Computed values

A neutral Te vacancy in PtTe (R-3m) (under -1% of biaxial strain in the (0001) plane, 28-atom cell) was studied in DFT (PBE), where its average outward breathing displacement of the defect's nearest neighbours equals -0.048 Å and its maximum host-atom displacement Δr_max equals 0.152 Å.